Sn15AcBa16O47F (P1); B3LYP; calculated band gap 2.77 eV
AlPtIrSi3 (R3m); r2SCAN; density 8.78 g/cm³; energy above competing phases 41 meV/atom; cohesive energy 5.72 eV/atom; states at Fermi level 0.31 per eV per atom
Zr4BN (Imma); PBEsol; volume 17.1 Å³/atom
TiSi2O6 (P6/mcc); HSE06; magnetic moment 0.00 μB/atom
YSc3Zr10O26 (P-1); r2SCAN+rVV10; volume 11.5 Å³/atom
Be3SrO4 (P6322); r2SCAN; density 3.64 g/cm³; energy above competing phases -10 meV/atom; cohesive energy 6.04 eV/atom
BaRhPdBi2 (P21/m); r2SCAN+rVV10; shear modulus 24 GPa; Young's modulus 66 GPa
SnAu4Cu2Pd3 (Cmmm); r2SCAN+rVV10; calculated band gap 0.00 eV
Zn2Mg4As2Te3 (P63/mmc), Vac_Te (q = 0); r2SCAN+rVV10; change of the net moment by a vacancy 0.00 μB
Sc10Pt9 (I4/m); r2SCAN; magnetic moment 0.00 μB/atom
V17B36 (P6/mmm), no spin; r2SCAN; density 5.01 g/cm³; cohesive energy 6.45 eV/atom; states at Fermi level 0.411 per eV per atom
Cd4Pt(321) surface (Im-3m); r2SCAN; surface energy 0.98 J/m2